DFT results

[LAK] Ba3Ga2Al3 (P63/mmc, No. 194), r²SCAN geometry: ballistic conductance per area (across the (0001) plane) = 0.225 ×10¹⁵ S/m², ballistic conductance per area (across the (10-10) plane) = 0.226 ×10¹⁵ S/m², ballistic conductance per area (across the (11-20) plane) = 0.227 ×10¹⁵ S/m², ballistic conductance per area (across the (10-11) plane) = 0.235 ×10¹⁵ S/m²
[DFT-r2SCAN] MoPt2 (Immm, No. 71) (remark: not checked against measurements; the lattice has imaginary phonons at 295 K in one or more functionals): ballistic conductance per area (across the (111) plane) = 1.07 ×10¹⁵ S/m², ballistic conductance per area (mean over all planes) = 0.893 ×10¹⁵ S/m²
[LAK] ScRh3Si7 (R-3c, No. 167), r²SCAN geometry: ballistic conductance per area (across the (0001) plane) = 0.0795 ×10¹⁵ S/m², ballistic conductance per area (across the (10-10) plane) = 0.138 ×10¹⁵ S/m², ballistic conductance per area (across the (11-20) plane) = 0.135 ×10¹⁵ S/m², ballistic conductance per area (across the (10-11) plane) = 0.134 ×10¹⁵ S/m²
[r2SCAN + spin-orbit coupling] filled Re3B-type V3PN (remark: not checked against measurements): ballistic conductance per area (across the (001) plane) = 0.699 ×10¹⁵ S/m², ballistic conductance per area (across the (100) plane) = 0.716 ×10¹⁵ S/m², ballistic conductance per area (across the (010) plane) = 0.509 ×10¹⁵ S/m², ballistic conductance per area (across the (110) plane) = 0.693 ×10¹⁵ S/m², ballistic conductance per area (across the (101) plane) = 0.722 ×10¹⁵ S/m², ballistic conductance per area (across the (011) plane) = 0.642 ×10¹⁵ S/m²
[r2SCAN + spin-orbit coupling] ScGe (Cmcm) (remark: not checked against measurements): ballistic conductance per area (across the (001) plane) = 0.778 ×10¹⁵ S/m², ballistic conductance per area (across the (100) plane) = 0.231 ×10¹⁵ S/m², ballistic conductance per area (across the (010) plane) = 0.315 ×10¹⁵ S/m², ballistic conductance per area (across the (110) plane) = 0.253 ×10¹⁵ S/m², ballistic conductance per area (across the (101) plane) = 0.579 ×10¹⁵ S/m², ballistic conductance per area (across the (011) plane) = 0.731 ×10¹⁵ S/m²
[DFT-r2SCAN] LuRuB4 (Pbam, No. 55), r2SCAN-optimized geometry with lattice parameters c < a < b: ballistic conductance per area (across the (111) plane) = 0.247 ×10¹⁵ S/m²
[LAK] NiRhP (P4/nmm, No. 129), r²SCAN geometry: ballistic conductance per area (across the (001) plane) = 0.224 ×10¹⁵ S/m², ballistic conductance per area (across the (100) plane) = 0.247 ×10¹⁵ S/m², ballistic conductance per area (across the (110) plane) = 0.239 ×10¹⁵ S/m², ballistic conductance per area (across the (101) plane) = 0.236 ×10¹⁵ S/m², ballistic conductance per area (across the (111) plane) = 0.235 ×10¹⁵ S/m²
[DFT-PBEsol] LuRu (Pm-3m) (remark: not checked against measurements): ballistic conductance per area (across the (001) plane) = 1.07 ×10¹⁵ S/m², ballistic conductance per area (across the (110) plane) = 1.17 ×10¹⁵ S/m², ballistic conductance per area (across the (111) plane) = 1.18 ×10¹⁵ S/m², ballistic conductance per area (mean over all planes) = 1.15 ×10¹⁵ S/m²
[DFT-HSE06] alpha-ThSi2-type LaSi2 (I41/amd) (remark: not checked against measurements): ballistic conductance per area (across the (001) plane) = 0.460 ×10¹⁵ S/m², ballistic conductance per area (across the (100) plane) = 0.524 ×10¹⁵ S/m², ballistic conductance per area (across the (110) plane) = 0.535 ×10¹⁵ S/m², ballistic conductance per area (across the (101) plane) = 0.512 ×10¹⁵ S/m², ballistic conductance per area (across the (111) plane) = 0.532 ×10¹⁵ S/m², ballistic conductance per area (mean over all planes) = 0.507 ×10¹⁵ S/m²
[LAK] YCoIn5 (P4/mmm), r2SCAN structure: ballistic conductance per area (across the (001) plane) = 0.272 ×10¹⁵ S/m², ballistic conductance per area (across the (100) plane) = 0.398 ×10¹⁵ S/m², ballistic conductance per area (across the (110) plane) = 0.431 ×10¹⁵ S/m², ballistic conductance per area (across the (101) plane) = 0.382 ×10¹⁵ S/m², ballistic conductance per area (across the (111) plane) = 0.409 ×10¹⁵ S/m²
[LAK] BaPd4B (Pnma, No. 62), DFT-r2SCAN optimised structure, b_0 < a_0 < c_0: ballistic conductance per area (across the (001) plane) = 0.150 ×10¹⁵ S/m², ballistic conductance per area (across the (100) plane) = 0.328 ×10¹⁵ S/m², ballistic conductance per area (across the (010) plane) = 0.232 ×10¹⁵ S/m², ballistic conductance per area (across the (110) plane) = 0.271 ×10¹⁵ S/m², ballistic conductance per area (across the (101) plane) = 0.299 ×10¹⁵ S/m², ballistic conductance per area (across the (011) plane) = 0.222 ×10¹⁵ S/m²
[DFT-HSE06] K6ZnBi5 (Pmmn), r2SCAN structure, axes a < c < b (remark: without dispersion, so weakly bound layers or chains may lie too far apart; its Fermi surface is small, so slight doping could change this greatly): ballistic conductance per area (across the (111) plane) = 0.0766 ×10¹⁵ S/m²
[DFT-r2SCAN] ZrGa2-type Al2Ti, r2SCAN cell and atomic positions, with b > c > a: ballistic conductance per area (across the (111) plane) = 0.418 ×10¹⁵ S/m²
[DFT-r2SCAN] orthorhombic Ni2Ge, DFT-r2SCAN optimised structure, b_0 < a_0 < c_0: ballistic conductance per area (across the (111) plane) = 0.630 ×10¹⁵ S/m²
[DFT-r2SCAN] HfNiAl (P-62m, No. 189), r²SCAN geometry: ballistic conductance per area (across the (0001) plane) = 0.595 ×10¹⁵ S/m², ballistic conductance per area (across the (10-10) plane) = 0.118 ×10¹⁵ S/m², ballistic conductance per area (across the (11-20) plane) = 0.117 ×10¹⁵ S/m², ballistic conductance per area (across the (10-11) plane) = 0.523 ×10¹⁵ S/m²
[r2SCAN + spin-orbit coupling] Ir3Ge7 (Im-3m, No. 229), r²SCAN geometry: ballistic conductance per area (across the (001) plane) = 0.0854 ×10¹⁵ S/m², ballistic conductance per area (across the (110) plane) = 0.0812 ×10¹⁵ S/m², ballistic conductance per area (across the (111) plane) = 0.0819 ×10¹⁵ S/m²
[DFT-HSE06] TiP-type HfP (P63/mmc, No. 194), r²SCAN geometry: ballistic conductance per area (across the (0001) plane) = 0.224 ×10¹⁵ S/m², ballistic conductance per area (across the (10-10) plane) = 0.308 ×10¹⁵ S/m², ballistic conductance per area (across the (11-20) plane) = 0.313 ×10¹⁵ S/m², ballistic conductance per area (across the (10-11) plane) = 0.303 ×10¹⁵ S/m²
[DFT-r2SCAN] La7Pd3 (P63mc, No. 186), r²SCAN geometry: ballistic conductance per area (across the (0001) plane) = 0.300 ×10¹⁵ S/m², ballistic conductance per area (across the (10-10) plane) = 0.212 ×10¹⁵ S/m², ballistic conductance per area (across the (11-20) plane) = 0.215 ×10¹⁵ S/m², ballistic conductance per area (across the (10-11) plane) = 0.272 ×10¹⁵ S/m²
[LAK] Lu3Ni8Al (P63/mmc, No. 194), r²SCAN geometry: ballistic conductance per area (across the (0001) plane) = 0.486 ×10¹⁵ S/m², ballistic conductance per area (across the (10-10) plane) = 0.312 ×10¹⁵ S/m², ballistic conductance per area (across the (11-20) plane) = 0.316 ×10¹⁵ S/m², ballistic conductance per area (across the (10-11) plane) = 0.343 ×10¹⁵ S/m²
[r2SCAN + spin-orbit coupling] Nb2B3 (Cmcm), r2SCAN structure, axes c < a < b: ballistic conductance per area (across the (111) plane) = 0.728 ×10¹⁵ S/m²
[DFT-r2SCAN] Hf2CuSb3 (P-4m2, No. 115), r²SCAN geometry: ballistic conductance per area (across the (001) plane) = 0.251 ×10¹⁵ S/m², ballistic conductance per area (across the (100) plane) = 0.489 ×10¹⁵ S/m², ballistic conductance per area (across the (110) plane) = 0.454 ×10¹⁵ S/m², ballistic conductance per area (across the (101) plane) = 0.461 ×10¹⁵ S/m², ballistic conductance per area (across the (111) plane) = 0.444 ×10¹⁵ S/m²
[LAK] SrIrP (P213, No. 198), r²SCAN geometry: ballistic conductance per area (across the (001) plane) = 0.188 ×10¹⁵ S/m², ballistic conductance per area (across the (110) plane) = 0.196 ×10¹⁵ S/m², ballistic conductance per area (across the (111) plane) = 0.208 ×10¹⁵ S/m²
[r2SCAN + spin-orbit coupling] MnP-type WP (Pnma, No. 62), DFT-r2SCAN optimised structure, b_0 < a_0 < c_0: ballistic conductance per area (across the (001) plane) = 0.305 ×10¹⁵ S/m², ballistic conductance per area (across the (100) plane) = 0.496 ×10¹⁵ S/m², ballistic conductance per area (across the (010) plane) = 0.434 ×10¹⁵ S/m², ballistic conductance per area (across the (110) plane) = 0.457 ×10¹⁵ S/m², ballistic conductance per area (across the (101) plane) = 0.428 ×10¹⁵ S/m², ballistic conductance per area (across the (011) plane) = 0.422 ×10¹⁵ S/m²
[LAK] AuTe2I (Pmma, No. 51), r2SCAN-relaxed structure, b < c < a (remark: without dispersion, so weakly bound layers or chains may lie too far apart; its Fermi surface is small, so slight doping could change this greatly): ballistic conductance per area (across the (001) plane) = 0.0217 ×10¹⁵ S/m², ballistic conductance per area (across the (100) plane) = 0.0122 ×10¹⁵ S/m², ballistic conductance per area (across the (010) plane) = 0.0333 ×10¹⁵ S/m², ballistic conductance per area (across the (110) plane) = 0.0323 ×10¹⁵ S/m², ballistic conductance per area (across the (101) plane) = 0.0210 ×10¹⁵ S/m², ballistic conductance per area (across the (011) plane) = 0.0306 ×10¹⁵ S/m²
[LAK] K2SrIn7 (Cmcm, No. 63), r²SCAN geometry, a < b < c setting: ballistic conductance per area (across the (001) plane) = 0.145 ×10¹⁵ S/m², ballistic conductance per area (across the (100) plane) = 0.199 ×10¹⁵ S/m², ballistic conductance per area (across the (010) plane) = 0.158 ×10¹⁵ S/m², ballistic conductance per area (across the (110) plane) = 0.194 ×10¹⁵ S/m², ballistic conductance per area (across the (101) plane) = 0.199 ×10¹⁵ S/m², ballistic conductance per area (across the (011) plane) = 0.164 ×10¹⁵ S/m²
[DFT-PBEsol] Sc3RuC4 (Immm), r2SCAN structure, axes a < b < c (remark: the lattice has imaginary phonons at 295 K in one or more functionals): ballistic conductance per area (across the (111) plane) = 0.379 ×10¹⁵ S/m²
[DFT-r2SCAN] YZnGa (P63/mmc, No. 194), r²SCAN geometry: ballistic conductance per area (across the (0001) plane) = 0.255 ×10¹⁵ S/m², ballistic conductance per area (across the (10-10) plane) = 0.381 ×10¹⁵ S/m², ballistic conductance per area (across the (11-20) plane) = 0.393 ×10¹⁵ S/m², ballistic conductance per area (across the (10-11) plane) = 0.387 ×10¹⁵ S/m²
[r2SCAN + spin-orbit coupling] Ag3BO3 (R32), r2SCAN structure (remark: the lattice has imaginary phonons at 295 K in one or more functionals): ballistic conductance per area (across the (0001) plane) = 0.0622 ×10¹⁵ S/m², ballistic conductance per area (across the (10-10) plane) = 0.0579 ×10¹⁵ S/m², ballistic conductance per area (across the (11-20) plane) = 0.0581 ×10¹⁵ S/m², ballistic conductance per area (across the (10-11) plane) = 0.0620 ×10¹⁵ S/m²
[r2SCAN + spin-orbit coupling] Au2HfAl (Fm-3m), r2SCAN structure (remark: the lattice has imaginary phonons at 295 K in one or more functionals): ballistic conductance per area (across the (001) plane) = 0.516 ×10¹⁵ S/m², ballistic conductance per area (across the (110) plane) = 0.545 ×10¹⁵ S/m², ballistic conductance per area (across the (111) plane) = 0.581 ×10¹⁵ S/m²
[DFT-HSE06] MgCo6Ge6 (P6/mmm, No. 191), r²SCAN geometry: ballistic conductance per area (across the (0001) plane) = 0.732 ×10¹⁵ S/m², ballistic conductance per area (across the (10-10) plane) = 0.206 ×10¹⁵ S/m², ballistic conductance per area (across the (11-20) plane) = 0.206 ×10¹⁵ S/m², ballistic conductance per area (across the (10-11) plane) = 0.424 ×10¹⁵ S/m²
[r2SCAN + spin-orbit coupling] Nb3Be2 (P4/mbm, No. 127) (remark: not checked against measurements): ballistic conductance per area (across the (001) plane) = 0.890 ×10¹⁵ S/m², ballistic conductance per area (across the (100) plane) = 0.733 ×10¹⁵ S/m², ballistic conductance per area (across the (110) plane) = 0.679 ×10¹⁵ S/m², ballistic conductance per area (across the (101) plane) = 0.875 ×10¹⁵ S/m², ballistic conductance per area (across the (111) plane) = 0.852 ×10¹⁵ S/m², ballistic conductance per area (mean over all planes) = 0.789 ×10¹⁵ S/m²
[RPBE] LiPd (P-6m2) (remark: not checked against measurements): ballistic conductance per area (across the (0001) plane) = 0.256 ×10¹⁵ S/m², ballistic conductance per area (across the (10-10) plane) = 0.691 ×10¹⁵ S/m², ballistic conductance per area (across the (11-20) plane) = 0.736 ×10¹⁵ S/m², ballistic conductance per area (across the (10-11) plane) = 0.623 ×10¹⁵ S/m², ballistic conductance per area (mean over all planes) = 0.606 ×10¹⁵ S/m²